- cesium iodide (Fm3̄m, No. 225): PBEsol (remark: doubtful) Grüneisen constant γ at 300 K 1.657; vs measured: CsI (CsCl type, Pm-3m): Grüneisen parameter = 1.94 (286 K, from expansion, bulk modulus and heat capacity, ultrasonic pulse)
- CsCl-type CoGa: PBEsol mean density of states in a window of roughly ±0.2 eV centred on EF 0.700 states/eV per atom, average band velocity magnitude at EF 2.651 10⁵ m/s
- Cr₃Ge (Pm3̄n, No. 223): PBEsol lowest zone-centre optic mode frequency (negative when imaginary) 159.4 cm⁻¹
- BaYCu2Ge2 (P-3m1): HSE06 mean density of states in a window of roughly ±0.2 eV centred on EF 0.369 states/eV per atom